Crystal  Symmetry  Functional  Result
K₂AuAs  P3̄m1, no. 164  r2SCAN+rVV10  theoretical density 4.97 g cm⁻³; decomposition energy (negative if stable) 65 meV atom⁻¹; cohesive energy of the solid 2.72 eV/atom
ScTc₂Si  Fm3̄m, no. 225  r²SCAN  theoretical density 7.65 g cm⁻³; cohesive energy of the solid 5.57 eV/atom; density of states at the Fermi level 1.01 per eV per atom